DFT results

HSE run on C_i near the interface of nitrided SiO2 with polar-face 4H-SiC, 0.6 Å into the amorphous SiO2 from interface 2, the C face, (000-1), of 4H-SiC against nitrided SiO2, bonded to 1 C + 3 Si at charge +2, bonded to 1 C + 2 Si at charge -4 (remark: one site in one model; its rebonding leaves an atom further out short of a bond; the defect moves or rebonds away from this site; this method missed its lab check) finished: isotropic C-13 hyperfine parameter of the atom with the largest spin population, charge -3 = 13.3 MHz